Experimentally, Fe4N (Pm-3m) has a saturation moment per atom of 1.77 μB. roaldite (Fe₄N) was studied in DFT-LDA, where its net magnetic moment equals 2.03 μB per atom.
orthorhombic RuPtO₄ (Cmmm) ((001)-plane biaxial strain: -2.4%) was studied in r2SCAN meta-GGA, where its lowest optical phonon at the zone centre (negative if imaginary) equals 57.37 cm⁻¹.